Computed values

crystal	symmetry	method	index of refraction at 589 nm (excitons included)
YAl3N4	Pm-3m, No. 221	HSE06+BSE	2.571
Zn2HfO4	C2/m, No. 12	HSE06+BSE	2.073